Simulation summary

[G₀W₀@r2SCAN] HfSn2 [P6222]: G0W0 quasiparticle lifetime of electrons 2 eV above the Fermi level = 13.07 fs, G0W0 electron inelastic scattering length at 2 eV = 5.6 nm, G0W0 electron inelastic scattering length at 5 eV = 0.9 nm, G0W0 hole lifetime at 2 eV = 7.1 fs, inelastic scattering length of holes at 2 eV in the G0W0 approximation = 3.8 nm
[r2SCANh, of the electrons alone, at long wavelengths] ordered Mg0.25Zn0.75Se [I-42m, #121]: Δn = 0.001, index of refraction (n) = 2.342
[r2SCAN+rVV10] Pb2B2O5(011) slab [P1, #1]: surface energy σ = 0.77 J/m^2
[r2SCAN+rVV10, from the optical spectrum] Nd4SbTe3 [Cmmm, #65]: Drude plasma frequency = 4.45 eV
[r2SCAN] SrMg2Zn4 [Immm, #71]: width of the photon-energy range with indefinite permittivity = 0.00 eV, C* = 3, lightness L* = 88.4, red–green coordinate a* = 2, CIELAB b* = -2, lowest of the three principal plasma energies = 3.39 eV
[r2SCAN] Ho5PS4 [I4/m]: formation energy = -2.23 eV atom⁻¹
[r2SCAN, with independent particles] Th2Hg [I4/mcm, #140]: film k at 365 nm = 2.76, n_film(365 nm) = 1.31
[HSEsol] indium diiodide [Pnna, #52] (remark: without LO-TO splitting): highest Γ-point phonon frequency = 196 cm⁻¹